Computed values

When polar orthorhombic (Pca21) HfO$_2$ ((011)-oriented film, ε = 0% (biaxial), monodomain, x1 along the long cell axis, x3 along P referenced to fluorite) is calculated with GGA-PBEsol (remark: not checked against measurements), the C$_{11}$ is 396 GPa, the C$_{22}$ is 400 GPa, the C$_{33}$ is 390 GPa, the C$_{23}$ is 132 GPa, the C$_{13}$ is 120 GPa and the C$_{12}$ is 155 GPa. We ran LDA on wurtzite GaN co-doped with Ca (16.7% of cation sites) and Hf (16.7% of cation sites) ((0001) film, biaxial strain ε = -2%, one Ga$_{32}$Ca$_8$Hf$_8$N$_{48}$ quasirandom cell, no domain walls) (remark: not checked against measurements) and found that its C$_{11}$ is 259 GPa, its C$_{12}$ is 138 GPa, its C$_{13}$ is 125 GPa, its C$_{33}$ is 267 GPa and its C$_{44}$ is 54 GPa. We ran GGA-PBEsol on Pca2₁ ZrO$_2$ with 3.12% Sr on cation sites, compensated by vacancies on 1.56% of O sites ((111) film, 0% biaxial strain, Zr$_{31}$SrO$_{63}$ SQS cell, single domain, axis 1 = long axis, axis 3 ∥ P (fluorite reference)) (remark: not checked against measurements) and found that its C$_{11}$ is 348 GPa, its C$_{22}$ is 352 GPa, its C$_{33}$ is 349 GPa, its C$_{23}$ is 119 GPa, its C$_{13}$ is 110 GPa and its C$_{12}$ is 139 GPa. When wurtzite GaN co-doped with Mg (16.7% of cation sites) and Zr (16.7% of cation sites) ((0001) film, biaxial strain ε = 0%, one Ga$_{32}$Mg$_8$Zr$_8$N$_{48}$ quasirandom cell, no domain walls) is calculated with GGA-PBEsol (remark: not checked against measurements), the C$_{11}$ is 266 GPa, the C$_{12}$ is 126 GPa, the C$_{13}$ is 107 GPa, the C$_{33}$ is 230 GPa and the C$_{44}$ is 72 GPa. We ran r²SCAN on wurtzite Al$_{0.75}$Sc$_{0.25}$N co-doped with Ca (8.33% of cation sites) and Hf (8.33% of cation sites) (no applied stress, one SQS realization with cell contents Al$_{28}$Sc$_{12}$Hf$_4$Ca$_4$N$_{48}$, uniformly poled (one domain)) (remark: not checked against measurements) and found that its C$_{11}$ is 275 GPa, its C$_{12}$ is 143 GPa, its C$_{13}$ is 127 GPa, its C$_{33}$ is 193 GPa and its C$_{44}$ is 94 GPa. We ran HSE06 on beryllium-doped wurtzite ZnO (8.33% of cation sites) (no applied stress, one SQS realization with cell contents Zn$_{44}$Be$_4$O$_{48}$, uniformly poled (one domain)) (remark: not checked against measurements) and found that its C$_{11}$ is 222 GPa, its C$_{12}$ is 121 GPa, its C$_{13}$ is 105 GPa, its C$_{33}$ is 230 GPa and its C$_{44}$ is 47 GPa. When wurtzite Al$_{0.67}$Sc$_{0.33}$N with substitutional Ca (2.08% of cations) and substitutional O (2.08% of anions) (no applied stress, one SQS realization with cell contents Al$_{31}$Sc$_{16}$CaN$_{47}$O, uniformly poled (one domain)) is calculated with r2SCAN+rVV10 (remark: not checked against measurements), the C$_{11}$ is 303 GPa, the C$_{12}$ is 150 GPa, the C$_{13}$ is 134 GPa, the C$_{33}$ is 195 GPa and the C$_{44}$ is 102 GPa. When gadolinium-doped wurtzite Al$_{0.75}$Sc$_{0.25}$N (2.08% of cation sites) (no applied stress, one SQS realization with cell contents Al$_{35}$Sc$_{12}$GdN$_{48}$, uniformly poled (one domain)) is calculated with r²SCAN (remark: not checked against measurements), the C$_{11}$ is 321 GPa, the C$_{12}$ is 143 GPa, the C$_{13}$ is 126 GPa, the C$_{33}$ is 249 GPa and the C$_{44}$ is 101 GPa. We ran LDA on polar o-HfO$_2$ with 6.25% of the cations replaced by Ce ((111) film, -2% biaxial strain, Hf$_{30}$Ce$_2$O$_{64}$ SQS cell, single domain, axis 1 = long axis, axis 3 ∥ P (fluorite reference)) (remark: not checked against measurements) and found that its C$_{11}$ is 452 GPa, its C$_{22}$ is 425 GPa, its C$_{33}$ is 399 GPa, its C$_{23}$ is 154 GPa, its C$_{13}$ is 158 GPa and its C$_{12}$ is 197 GPa. When polar orthorhombic (Pca21) HfO2 with Al on 6.25% of the cation sites and compensating vacancies on 1.56% of the O sites ((001) film at +1% biaxial strain, one quasi-random Hf30Al2O63 cell, single domain, axis 1 the long one and 3 along the polarization as counted from fluorite) is calculated with LDA (remark: not checked against measurements), the C$_{11}$ is 323 GPa, the C$_{22}$ is 387 GPa, the C$_{33}$ is 388 GPa, the C$_{23}$ is 129 GPa, the C$_{13}$ is 102 GPa and the C$_{12}$ is 117 GPa. We ran HSE06 on wurtzite GaN with Zn on 8.33% of the cation sites and Nb on 4.17% of the cation sites (stress-free, one quasi-random Ga42Zn4Nb2N48 cell, single domain) (remark: not checked against measurements) and found that its C$_{11}$ is 342 GPa, its C$_{12}$ is 131 GPa, its C$_{13}$ is 101 GPa, its C$_{33}$ is 365 GPa and its C$_{44}$ is 92 GPa. When polar orthorhombic (Pca21) Hf0.5Zr0.5O2 with Mg on 3.12% of the cation sites and compensating vacancies on 1.56% of the O sites (stress-free, one quasi-random Zr16Hf15MgO63 cell, single domain, axis 1 the long one and 3 along the polarization as counted from fluorite) is calculated with HSE06 (remark: not checked against measurements), the C$_{11}$ is 346 GPa, the C$_{22}$ is 398 GPa, the C$_{33}$ is 400 GPa, the C$_{23}$ is 128 GPa, the C$_{13}$ is 99 GPa and the C$_{12}$ is 131 GPa. We ran GGA-PBEsol on polar orthorhombic (Pca21) Hf0.5Zr0.5O2 with Er on 12.5% of the cation sites and compensating vacancies on 3.12% of the O sites (stress-free, one quasi-random Hf14Zr14Er4O62 cell, single domain, axis 1 the long one and 3 along the polarization as counted from fluorite) (remark: not checked against measurements) and found that its C$_{11}$ is 324 GPa, its C$_{22}$ is 369 GPa, its C$_{33}$ is 373 GPa, its C$_{23}$ is 130 GPa, its C$_{13}$ is 115 GPa and its C$_{12}$ is 142 GPa. When wurtzite Al$_{0.75}$Sc$_{0.25}$N co-doped with Ca (8.33% of cation sites) and Ti (8.33% of cation sites) (no applied stress, one SQS realization with cell contents Al$_{28}$Sc$_{12}$Ti$_4$Ca$_4$N$_{48}$, uniformly poled (one domain)) is calculated with r²SCAN (remark: not checked against measurements), the C$_{11}$ is 281 GPa, the C$_{12}$ is 144 GPa, the C$_{13}$ is 124 GPa, the C$_{33}$ is 205 GPa and the C$_{44}$ is 94 GPa. When antimony-doped wurtzite AlN (33.3% of cation sites) (no applied stress, one SQS realization with cell contents Al$_{32}$Sb$_{16}$N$_{48}$, uniformly poled (one domain)) is calculated with r²SCAN (remark: not checked against measurements; the gap is narrow, which makes responses unsure), the C$_{11}$ is 242 GPa, the C$_{12}$ is 94 GPa, the C$_{13}$ is 79 GPa, the C$_{33}$ is 258 GPa and the C$_{44}$ is 74 GPa. We ran r²SCAN on Pca2₁ ZrO$_2$ with 6.25% Sc on cation sites, compensated by vacancies on 1.56% of O sites ((111) film, +2% biaxial strain, Zr$_{30}$Sc$_2$O$_{63}$ SQS cell, single domain, axis 1 = long axis, axis 3 ∥ P (fluorite reference)) (remark: not checked against measurements) and found that its C$_{11}$ is 258 GPa, its C$_{22}$ is 360 GPa, its C$_{33}$ is 368 GPa, its C$_{23}$ is 111 GPa, its C$_{13}$ is 66 GPa and its C$_{12}$ is 90 GPa.